Simulation summary

Compound, Space group, Case, Method, Remark, Result
C28H22CuN8O6(101) surface, P-1, "top layer H (out of CuH6O2), then H (out of H2O), CH (out of C2H3), CN (out of C2N), N, C2H (out of C3H2), half a layer of C, CH, half a layer of C, N, CH (out of C3H2), C2N, C (out of C2N), CH2 (out of C2H3), C, CO, HO (out of H2O), CuH5O2 (out of CuH6O2) and H2O", r2SCAN+rVV10, -, surface energy γ 0.25 J/m²
Zn0.743Pb0.257Se, F-43m, random alloy, DFT (r2SCAN), "The cell didn't keep the structure that is given, since its atoms moved up to 1.6 Å from their sites and it was strained by 9%, so its values are those of a distorted form", cell volume per atom 25.6 Å³ per atom
RbBe2P3O10, C2/c, "chlorine replacing oxygen, 8f (0.17, 0.07, 0.86)", hybrid DFT (HSE06), -, transition level (-1/+1) above Ev 4.79 eV; transition level (-1/+1) below Ec 2.81 eV
Sc5S6(001) surface, C2/m, "top layer half a layer of Sc, then 3 S", DFT (r2SCAN), -, E_vac − EF 1.94 eV
MnCr3Se8, R-3m, -, r2SCAN+rVV10, -, net magnetic moment of the monolayer 9.81 μB per formula unit; layer thickness d (between outermost atomic centres) 2.99 angstrom; relaxation strain of the exfoliated layer -1.6 %; repeat distance per layer in the bulk 5.93 angstrom; shortest interlayer contact 3.64 angstrom
Ba3Sb2S7, C2/c, "barium vacancy defect, 8f (0.13, 0.26, 0.44)", r2SCAN+rVV10 with HSE06 band edges, further charges may be stable, ZPL energy for electron capture by the 0 charge state 1.52 eV; reorganization energy for electron capture by the q = 0 defect 1.40 eV
La3ZnAlS7(0001) surface, P63, "top layer Al, then 3 S (out of 4 S) and Zn, from the bulk band edges", hybrid DFT (HSE06), -, EA 3.32 eV
MnFe6Ga6, Immm, Sn as a dilute alloying solute, DFT (r2SCAN), it replaces Ga; with a chemical potential of -0.14 eV for the replaced atom, solution energy relative to the elemental solute 0.47 eV